Calculated properties

Within PBEsol, the (110) surface of In2 Mg4 N1 in I41/amd (7.7 Å thick film) is found to have a surface energy per unit area of 1.04 J/m^2.
Within HSE06, the (10-10) surface of Ge2 Pd6 S1 in P-62m (17.9 Å thick film) (remark: doubtful: it includes the strain energy of another functional's geometry) is found to have a surface energy per unit area of 1.30 J/m^2.
The (11-20) surface of Al2 N4 Sc1 Y1 in R3m (7.8 Å thick film) was studied in PET-OMat-S (machine-learned potential), where its surface energy per unit area equals 1.95 J/m^2.
Within PET-OMat-S (machine-learned potential), the (100) surface of Co1 Sn2 in I4/mcm (9.4 Å thick film) is found to have a surface energy per unit area of 0.69 J/m^2.
The (100) surface of Ni1 Si3 Sr1 in I4mm (10.4 Å thick film) was studied in MACE-MPA-0 (machine-learned potential), where its surface energy per unit area equals 0.93 J/m^2.
Within HSE06, the (110) surface of Cu1 Fe2 Hf3 in P4/mmm (4.4 Å thick film) (remark: doubtful: it includes the strain energy of another functional's geometry) is found to have a surface energy per unit area of 2.17 J/m^2.
The (10-11) surface of Pt3 Ru2 in R-3m (7.0 Å thick film) was studied in r2SCAN, where its surface energy per unit area equals 2.40 J/m^2.
Within PBEsol, the (001) surface of Mn2Fe5 in P-1 (12.3 Å film) is found to have a surface energy per unit area of 3.13 J/m^2.
Within LDA, the (001) surface of Rh2 Ru1 in I4/mmm (11.3 Å thick film) (remark: doubtful: it includes the strain energy of another functional's geometry) is found to have a surface energy per unit area of 2.84 J/m^2.
The (0001) surface of Mg3Hf3Zr in P63/m (9.9 Å film) was studied in PET-MAD-S 1.6 (machine-learned potential), where its surface energy per unit area equals 1.41 J/m^2.
Within PET-OMAD-S (machine-learned potential), the (110) surface of Hg1 O2 Zn1 in I-42d (5.3 Å thick film) is found to have a surface energy per unit area of 0.50 J/m^2.
Within PBEsol, the (001) surface of Nb6Mo5Al in Immm (6.8 Å film) is found to have a surface energy per unit area of 2.94 J/m^2.
Within LDA, the (010) surface of Cu2 Hf1 Se4 Tl2 in C2/m (7.7 Å thick film) (remark: doubtful: it includes the strain energy of another functional's geometry) is found to have a surface energy per unit area of 0.51 J/m^2.
The (10-10) surface of Au3 Co2 Hf3 in P-62m (18.0 Å thick film) was studied in vdW-DF-C09 (remark: doubtful: it includes the strain energy of another functional's geometry), where its surface energy per unit area equals 2.88 J/m^2.
Within PET-OMat-S (machine-learned potential), the (10-10) surface of Ga1 Y1 Zn2 in P63/mmc (3.7 Å thick film) is found to have a surface energy per unit area of 1.21 J/m^2.
Within HISS, the (001) surface of anticotunnite Mg2Si (8.0 Å thick film) (remark: doubtful: it includes the strain energy of another functional's geometry) is found to have a surface energy per unit area of 0.77 J/m^2.
The (110) surface of Bi1 In1 Mg1 in F-43m (7.4 Å thick film) was studied in WC (remark: doubtful: it includes the strain energy of another functional's geometry), where its surface energy per unit area equals 0.56 J/m^2.
The (11-20) surface of Ba1 Rh2 Zn1 in R-3m (11.1 Å thick film) was studied in r2SCAN+SOC (remark: doubtful: it includes the strain energy of another functional's geometry), where its surface energy per unit area equals 1.14 J/m^2.
The (110) surface of Mg1 Rh1 Ru1 Si1 in F-43m (6.3 Å thick film) was studied in LDA (remark: doubtful: it includes the strain energy of another functional's geometry), where its surface energy per unit area equals 2.10 J/m^2.
Within SG4, the (001) surface of Mo3 Nb2 W2 in C2/m (21.1 Å thick film) (remark: doubtful: it includes the strain energy of another functional's geometry) is found to have a surface energy per unit area of 3.72 J/m^2.
Within HSE12s, the (101) surface of Ag1 Cu4 in P4/nmm (10.7 Å thick film) (remark: doubtful: it includes the strain energy of another functional's geometry) is found to have a surface energy per unit area of 1.21 J/m^2.
Within PBEsol, the (10-10) surface of Al3 Ni1 Ti2 in P63/mmc (8.8 Å thick film) is found to have a surface energy per unit area of 1.86 J/m^2.
The (010) surface of orthorhombic Cu2GeSe3 in Imm2 (17.5 Å thick film) was studied in r2SCAN+D3(BJ) (remark: doubtful: it includes the strain energy of another functional's geometry), where its surface energy per unit area equals 0.49 J/m^2.
Within PET-OMat-S (machine-learned potential), the (010) surface of Fe1 Ge1 Nb1 in Pnma (5.7 Å thick film) is found to have a surface energy per unit area of 2.16 J/m^2.
The (11-20) surface of Pt1 Te1 Y2 in R-3m (8.2 Å thick film) was studied in PET-MAD-S 1.6 (machine-learned potential), where its surface energy per unit area equals 1.00 J/m^2.
Within LDA, the (11-20) surface of As3 B5 P1 Sb1 in R3m (3.4 Å thick film) (remark: doubtful: it includes the strain energy of another functional's geometry) is found to have a surface energy per unit area of 1.22 J/m^2.
Within PET-OMat-S (machine-learned potential), the (010) surface of PtSn2 in P21/c (13.1 Å film) is found to have a surface energy per unit area of 0.65 J/m^2.
Within PET-OMat-S (machine-learned potential), the (100) surface of Nd1 Ni2 Sb2 in P4/nmm (4.4 Å thick film) is found to have a surface energy per unit area of 0.65 J/m^2.
Within LDA, the (100) surface of S1 Se4 Sn5 in C2/m (12.1 Å thick film) (remark: doubtful: it includes the strain energy of another functional's geometry) is found to have a surface energy per unit area of 0.51 J/m^2.
Within PBEsol, the (010) surface of Au1 Ba1 Sc1 Se3 in P21/m (8.1 Å thick film) is found to have a surface energy per unit area of 0.53 J/m^2.
Within PBEsol+SOC, the (100) surface of Fe1 Ni5 Pd2 in I4/mmm (3.6 Å thick film) is found to have a surface energy per unit area of 2.31 J/m^2.
The (10-11) surface of Mg2 O8 P2 Sr1 in P-3 (11.8 Å thick film) was studied in rMS-RPBEl (remark: doubtful: it includes the strain energy of another functional's geometry), where its surface energy per unit area equals 0.39 J/m^2.